1. B2Na3O6Y [P21/c, no. 14]: r2SCAN meta-GGA highest polar longitudinal frequency 1420 cm-1
2. Ga2S4Sr [Cccm, no. 66]: r2SCAN meta-GGA highest polar longitudinal frequency 387 cm-1